DFT results

formula, symmetry, case, method, remark, result
single water molecule incorporated molecularly or as two hydroxyl groups in amorphous indium gallium zinc oxide (In:Ga:Zn = 4:1:1), -, "at a site beside a void where it rests at charge 0 as two hydroxyls, with O bonded to In at 2.29 Å, In at 2.30 Å, In at 2.36 Å, and O bonded to In at 2.16 Å, In at 2.26 Å, In at 2.29 Å", HSE06 (relaxed in HSE06), "a learned potential made the glass; not checked against measurements, and a related check on crystals missed; one site in one model; includes a lasting rearrangement of the glass", energy as two hydroxyls less that as the whole molecule -0.65 eV
helium–osmium neutral-atom pair in isolation, -, "lowest electronic state found, positive when Os carries the partial positive charge", scalar-relativistic r2SCAN, -, dipole moment (1.4 Å apart) -0.65 D; dipole moment (1.5 Å apart) -1.04 D; dipole moment (1.6 Å apart) -1.39 D; dipole moment (1.8 Å apart) -1.75 D; dipole moment (2 Å apart) -1.37 D; dipole moment (2.2 Å apart) -1.03 D
amorphous In-Ga-Zn-O (In:Ga:Zn = 2:1:3), -, "Ga atom (neighbours O at 1.86, 1.89, 1.89 and 1.93 Å; H at 1.82 Å; nearest metal Zn at 2.87 Å; 1.82 Å from the defect) at an O vacancy holding two H (charge +2; as one H on metal and a hydroxyl; the missing O was bonded to 1 In and 3 Zn; nearest metals Zn at 1.7 Å, Zn at 2.2 Å, Zn at 2.2 Å, In at 2.5 Å and Zn at 3.0 Å)", LAK on r2SCAN geometries, such values missed their lab check; a learned potential made the glass, quadrupole coupling C_Q of ⁷¹Ga -9.6 MHz; field-gradient asymmetry η 0.44
HfCl4 adsorbed on a freestanding MoS2 monolayer with one S vacancy per 16 top-layer S sites, -, "intact molecule, surface coverage 0.72 nm^-2", RPA+rSE@PBEsol//r2SCAN+rVV10, not checked against measurements, adsorption energy (negative if bound) -0.53 eV
dissociative electron capture by gaseous LaBr2 to give LaBr + Br⁻, -, -, ωB97M-V//ωB97X-D3(BJ), not checked against measurements; a ground state's spin is unsure; spin-contaminated, thermochemical threshold energy at 0 K 1.23 eV
"a single Cu adatom at a B step (with a triangular microfacet), with Ti in every second site of its edge, of Cu(111)", -, -, r2SCAN+rVV10, this method missed its lab check on barriers; the slab's magnetism may be an artefact; the added element's arrangement is assumed, "hopping barrier on the upper terrace 0.052 eV; hopping barrier along the step's foot 0.718 eV; barrier for descending the step by a hop, from its upper edge 0.500 eV; Ehrlich-Schwoebel barrier by a hop (descent saddle less terrace saddle) 0.166 eV; barrier for descending the step by exchange, from its upper edge 0.058 eV; Ehrlich-Schwoebel barrier by exchange (descent saddle less terrace saddle) -0.276 eV"
substitutional nitrogen impurity (N_O) in amorphous InGaZnO4, -, "O site with Ga–O = 1.82 Å and In–O = 2.10, 2.11 Å before defect formation, E_F = E_CBM, chemical potentials from ½N2 and ½O2", DFT-r2SCAN, "a learned potential made the glass; not checked against measurements, and a related check on crystals missed; one site in one model", formation energy (charge +1) 5.67 eV
electron attachment to an isolated InO(OH) molecule with dissociation into neutral InO and the OH⁻ anion, -, -, B2GP-PLYP-D3(BJ)//ωB97X-D3(BJ), not checked against measurements, thermochemical threshold energy at 0 K 1.35 eV
"hydroxylated m-HfO2(-111) with 2.3 terminal OH, 2.3 bridging OH and 2.3 H2O per nm²", -, surface O atom (bonded to 2 H and Hf; donating an H bond to O; level with the surface's top heavy atom; one of 3 alike), PBEsol ΔSCF on r2SCAN+rVV10 geometries, "its lab check passed, but had no case like this", "core-level O 1s binding energy (from the vacuum level, calibrated to one measured line) 537.88 eV; core-level O 1s binding-energy shift (relative to the substrate's own line) 3.00 eV"
surface reaction H2O(ads) + Cl(ads) → HCl(ads) + OH(ads) on Mo(321), -, -, r2SCAN+rVV10//rev-vdW-DF2, the same calculation in rev-vdW-DF2 missed its lab check, activation barrier from the separately adsorbed reactants 1.10 eV
Y-doped wurtzite Al0.67Sc0.33N with Y on 16.7% of cation sites, -, "stress-free, Al24Sc16Y8N48 SQS supercell, one configuration", r2SCAN+rVV10, -, mean Born effective charge of Al (perpendicular to c) 2.69 e; mean Born effective charge of Al (along c) 2.72 e; mean Born effective charge of Sc (perpendicular to c) 3.02 e; mean Born effective charge of Sc (along c) 3.31 e; mean Born effective charge of Y (perpendicular to c) 3.22 e; mean Born effective charge of Y (along c) 3.41 e
Zr(NMe2)4 adsorbed on bare Rh(111), -, "intact molecule, surface coverage 1.01 nm^-2", rev-vdW-DF2, the same calculation in r2SCAN+rVV10 missed its lab check, adsorption energy (negative if bound) -3.48 eV
gas-phase dissociation Sn(hmds) → Sn + hmds, -, hmds: bis(trimethylsilyl)amido, B2GP-PLYP-D3(BJ)//ωB97X-D3(BJ), not checked against measurements; an atom's spin-orbit lowering may be too small, bond dissociation energy at 0 K 3.44 eV
decomposition of adsorbed SiCl3CH3 to adsorbed CH3 and adsorbed SiCl3 on the Ru(0001) surface, -, -, RPBE//rev-vdW-DF2, "further bonds break past the saddle; the reactant is unbound in this method, so this means little", activation barrier from the adsorbed reactant 0.83 eV
polar orthorhombic (Pca21) Hf0.5Zr0.5O2 with Sc on 6.25% of the cation sites and compensating vacancies on 1.56% of the O sites, -, "(111) film at -2% biaxial strain, one quasi-random Hf15Zr15Sc2O63 cell, uniform polarization reversal through the tetragonal structure", r2SCAN+rVV10, -, volume per cation site (at the transition state) 33.14 Å³; theoretical band gap (at the transition state) 4.3 eV
gaseous Nb(NtBu)(OH), -, name: (tert-butylimido)(hydroxo)niobium, PBE0-D3(BJ)//ωB97X-D3(BJ), "the singlet is spin-contaminated, so the true gap may differ much; a ground state's spin is unsure", electronic energy of the singlet relative to the triplet 0.16 eV
Cl⁻ + CoO⁺ ion-pair channel of gas-phase CoOCl under electron impact, -, -, PBE0-D3(BJ)//ωB97X-D3(BJ), not checked against measurements, thermochemical threshold energy at 0 K 9.19 eV
Zn-doped wurtzite Al0.67Sc0.33N with 12.5% cation substitution and compensating N vacancies on 4.17% of N sites, -, "stress-free, Al26Sc16Zn6N46 SQS supercell, one configuration", DFT (LDA), the same calculation in r2SCAN+rVV10 missed its lab check, optical permittivity perpendicular to c 5.72; optical permittivity along c 6.19
one Zn atom on free-standing graphene with a single C vacancy whose 3 rim atoms are replaced by N, -, -, RPBE on r2SCAN+rVV10 geometries, the same calculation in r2SCAN+rVV10 missed its lab check, "binding energy (at its deepest site, against the free atom, positive if bound) 1.00 eV; energy relative to the free atom (at the transition state for passing through) 0.61 eV; energy relative to an adatom on the pristine sheet (at its deepest site) -1.10 eV; energy relative to an adatom on the pristine sheet (at the transition state for passing through) 0.52 eV"
the reaction IrF5* → IrF4* + F* on Ir(111), -, -, rev-vdW-DF2, this method missed its lab check; further bonds break past the saddle, activation barrier from the adsorbed reactant 0.43 eV
gaseous RuO, -, name: ruthenium monoxide, PBE0-D3(BJ)//ωB97X-D3(BJ), -, vertical ionization energy 8.65 eV
gaseous FeO(OH), -, name: hydroxooxoiron, ωB97M-V//ωB97X-D3(BJ), not checked against measurements, anion vertical detachment energy 2.36 eV
cubic Laves phase Al2La, Fd-3m, -, RPBE + Boltzmann transport, the same calculation in r2SCAN missed its lab check; the mean free path is too short for Boltzmann transport to be reliable, "electron mean free path at 295 K, as ρλ over the phonon-limited resistivity 2.87 nm; current-weighted electron mean free path at 295 K 3.40 nm"
subsurface interstitial O under the Al-terminated Al3Ti(110) surface, -, "1.4 O atoms/nm², most stable site up to 2.15 Å deep", rev-vdW-DF2, -, largest displacement of a host atom 0.52 Å; strain energy of the host lattice 0.62 eV